Computed values

orthorhombic Fe$_{2}$Pt$_{2}$PdNi$_{3}$ [Pmm2], uniaxially strained by -1.5% along [001]
functional: vdW-DF-cx
magnetic moment per atom: 1.2 μB/atom

ScTaO4 [I-4m2], +3% uniaxial strain along [100], other dimensions held
functional: AM05
CBM effective mass: 0.47 mₑ